First-principles data

amorphous indium gallium oxide with an atomic In:Ga ratio of 1:1, O atom (bonded to 2 In and 1 Ga at 1.80 to 2.19 Å), defect-free, melt-quenched sample 3; r2SCAN with semicore states (remark: such values missed their lab check; a learned potential made the glass); C_Q (e²qQ/h) of ¹⁷O 5.06 MHz
cobalt disilicide (No. 225), unsupported (100) film with a thickness of 1.24 nm, made, 9 atomic planes, Si termination on each side, ordered H adsorption on the top surface at 7.1 atoms nm⁻²; r2SCAN; H height above the topmost atom of the film 1.43 Å; closest contact distance from adsorbed hydrogen to any silicon atom 1.49 Å